Computed values

With PBE0-D3(BJ), we obtain for gaseous Si(NMe2)(OMe)3 a μ of 0.84 D, an E_HOMO of -6.38 eV, a calculated ΔE_HOMO-LUMO of 6.19 eV, a ZPVE of 556.5 kJ mol⁻¹, a standard-state entropy at 298 K of 512 J/(mol K) and a harmonic frequency of the mode with the highest IR intensity of 1217 1/cm.
With PBE0-D3(BJ), we obtain for gaseous MoCl3(OiPr)2 a μ of 4.55 D, an E_HOMO of -6.75 eV, a calculated ΔE_HOMO-LUMO of 3.23 eV, a ZPVE of 527.4 kJ mol⁻¹, a standard-state entropy at 298 K of 570 J/(mol K) and a harmonic frequency of the mode with the highest IR intensity of 1002 1/cm.
With ωB97M-V without VV10//ωB97X-D3(BJ), we obtain for gaseous SiS2 (name: silicon disulfide) a dipole moment μ of 0.00 D.
Calculations on gaseous Mg(iPr)2 with PBE0-D3(BJ) yield a μ of 0.43 D, an E_HOMO of -5.58 eV, a calculated ΔE_HOMO-LUMO of 4.88 eV, a ZPVE of 481.4 kJ mol⁻¹, a standard-state entropy at 298 K of 435 J/(mol K) and a harmonic frequency of the mode with the highest IR intensity of 2976 1/cm.
With ωB97M-V without VV10//ωB97X-D3(BJ), we obtain for gaseous SnMe2 (name: dimethyltin) a dipole moment μ of 0.21 D.
Calculations on gaseous Cu(acac)(SMe2) (name: (acetylacetonato)(dimethyl sulfide)copper) with ωB97M-V without VV10//ωB97X-D3(BJ) yield a dipole moment μ of 3.41 D.
Calculations on an isolated neutral V–Pt atom pair (positive sign corresponds to δ+ on Pt, lowest electronic state obtained) with scalar-relativistic r2SCAN yield a net electric dipole at a pair distance of 0.7 Å of -2.91 D, a net electric dipole at a pair distance of 0.8 Å of -2.59 D, a net electric dipole at a pair distance of 0.9 Å of -2.71 D, a net electric dipole at a pair distance of 1 Å of -2.95 D, a net electric dipole at a pair distance of 1.1 Å of -3.08 D and a net electric dipole at a pair distance of 1.2 Å of -2.28 D.
With PBE0-D3(BJ), we obtain for gaseous HfBr4 a μ of 0.00 D, an E_HOMO of -8.84 eV, a calculated ΔE_HOMO-LUMO of 6.58 eV, a ZPVE of 8.3 kJ mol⁻¹, a standard-state entropy at 298 K of 402 J/(mol K) and a harmonic frequency of the mode with the highest IR intensity of 275 1/cm.